First-principles data

* Al1 Au1 S2 (P4<sub>2</sub>/m, no. 84): MACE-MPA-0 (machine-learned potential) bulk modulus B<sub>0</sub> 8 GPa
* Li2 Mg1 Pb1 S1 Se3 (P1, no. 1): DFT (LDA) ΔE<sub>f</sub> -0.86 eV per atom
* Cd4 Mg1 S1 Se4 (Imm2, no. 44): PET-OMat-S (machine-learned potential) (remark: without LO-TO splitting) highest phonon wavenumber at q = 0 (without LO–TO splitting) 305 cm⁻¹
* Au1 Ba1 Sb1 Te3 (P2<sub>1</sub>/m, no. 11): DFT (PBEsol) (remark: doubtful) c lattice constant 9.760 angstrom
* Ag1 Cu1 Se4 Si1 Zn1 (I-4, no. 82): WC theoretical VBM–CBM gap 0.23 eV
* NbN (Pm-3m): DFT (r2SCAN) (remark: without LO-TO splitting) highest phonon wavenumber at q = 0 (without LO–TO splitting) 517 cm⁻¹
* Mg1 O3 Sn1 (R32, no. 155): DFT (r2SCAN) (remark: without LO-TO splitting) highest phonon wavenumber at q = 0 (without LO–TO splitting) 667 cm⁻¹
* Cr3VCN (Imm2): DFT (r2SCAN) (remark: without LO-TO splitting) highest phonon wavenumber at q = 0 (without LO–TO splitting) 752 cm⁻¹